Computed values

amorphous In-Ga oxide (In:Ga = 3:1), In atom (bonded to 4 O at 1.98 to 2.12 Å), defect-free, quenched sample 2; LAK on r²SCAN geometries (remark: such values missed their lab check, which had only other elements; a learned potential made the glass); C_Q(¹¹⁵In) -328 MHz
non-crystalline In–Ga–Zn oxide with [In]:[Ga]:[Zn] = 2:1:1, In atom (bonded to 5 O; 3.72 Å from the defect) at an O vacancy holding one H (charge +1; as H on metal; the missing O was bonded to 3 In and 1 Ga; nearest metals In at 2.0 Å, Ga at 2.0 Å, In at 2.7 Å, In at 3.3 Å and Ga at 3.6 Å); HSE06 on r²SCAN geometries (remark: such values missed their lab check, which had only other elements; a learned potential made the glass); C_Q(¹¹⁵In) 183 MHz
amorphous InGaZnO4, In atom (bonded to 6 O; 3.26 Å from the defect) at interstitial H (charge -1; as a hydroxyl; nearest metals Ga at 2.3 Å, In at 2.8 Å, In at 2.9 Å, In at 3.2 Å and In at 3.3 Å); HSE06 on r²SCAN geometries (remark: such values missed their lab check, which had only other elements; a learned potential made the glass; it may ionize in a larger cell; metals trap two of the electrons, and in HSE06 such forms are almost never as stable as charge +1); C_Q(¹¹⁵In) -155 MHz
amorphous In-Ga-Zn oxide (In:Ga:Zn = 4:2:3), In atom (bonded to 5 O; 2.97 Å from the defect) at an O vacancy (charge 0; the missing O was bonded to 1 In and 2 Ga; nearest metals Ga at 1.5 Å, In at 1.7 Å, Ga at 2.9 Å, In at 3.0 Å and Zn at 3.2 Å); DFT-r2SCAN (remark: such values missed their lab check, which had only other elements; a learned potential made the glass); C_Q(¹¹⁵In) -107 MHz; electric field gradient asymmetry parameter 0.43
non-crystalline In–Ga–Zn oxide with [In]:[Ga]:[Zn] = 10:1:1, In atom (with a share of the trapped electrons; neighbours O at 2.13, 2.13 and 2.14 Å; nearest metal Zn at 2.92 Å; 2.63 Å from the defect) at an O vacancy holding one H (charge -1; as H on metal; the missing O was bonded to 4 In; nearest metals In at 2.2 Å, In at 2.4 Å, In at 2.5 Å, In at 2.6 Å and In at 2.6 Å); DFT-r2SCAN (remark: such values missed their lab check, which had only other elements; a learned potential made the glass; it may ionize in a larger cell; metals trap two of the electrons, and in HSE06 such forms are almost never as stable as charge +1); C_Q(¹¹⁵In) -157 MHz; electric field gradient asymmetry parameter 0.42
amorphous In-Ga oxide (In:Ga = 1:1), In atom (bonded to 4 O; to 5 O without the defect; 3.89 Å from the defect) at an O vacancy holding one H (charge -1; as H on metal; the missing O was bonded to 1 In and 2 Ga; nearest metals In at 1.5 Å, Ga at 1.7 Å, Ga at 2.7 Å, Ga at 3.5 Å and In at 3.7 Å); HSE06 on r²SCAN geometries (remark: such values missed their lab check, which had only other elements; a learned potential made the glass; metals trap two of the electrons, and in HSE06 such forms are almost never as stable as charge +1); C_Q(¹¹⁵In) 279 MHz
non-crystalline In–Ga–Zn oxide with [In]:[Ga]:[Zn] = 3:1:2, In atom (bonded to 5 O; 3.77 Å from the defect) at interstitial H (charge -1; as H on metal; nearest metals In at 1.8 Å, In at 2.0 Å, In at 2.8 Å, In at 3.0 Å and In at 3.4 Å); DFT-r2SCAN (remark: such values missed their lab check, which had only other elements; a learned potential made the glass; usually not the lowest form at this charge; includes a lasting rearrangement of the glass; the sign means little, as η is near 1); C_Q(¹¹⁵In) -126 MHz; electric field gradient asymmetry parameter 0.92
non-crystalline In–Ga–Zn oxide with [In]:[Ga]:[Zn] = 4:1:1, In atom (bonded to 6 O at 2.15 to 2.31 Å), quenched structure 1, no defects; LAK on r²SCAN geometries (remark: such values missed their lab check, which had only other elements; a learned potential made the glass); C_Q(¹¹⁵In) -162 MHz